Calculated properties

crystal  space group  method  theoretical smallest direct bandgap minus fundamental bandgap of an isolated layer [eV]  IP of the freestanding monolayer [eV]  vacuum level difference across the freestanding monolayer [eV]  theoretical band gap shift of the free-standing single layer relative to the bulk [eV]  net sheet magnetisation of a free-standing layer [μB per nm²]
Hf1 S6 Sn2  P-31m  r2SCAN+rVV10  0.10  7.20  0.00  0.47  0
I1 In1 S1  Pmmn  r2SCAN+rVV10  0.00  6.56  0.00  0.25  0
CdI2-type GeI2  -  r2SCAN+rVV10  0.35  6.02  0.00  0.23  0
Bi1 I4 K1 O12  Cc  r2SCAN+rVV10  0.02  7.48  0.11  0.03  0
ordered GaI0.5Br0.5  P-1  r2SCAN+D4  0.00  4.84  0.00  0.26  0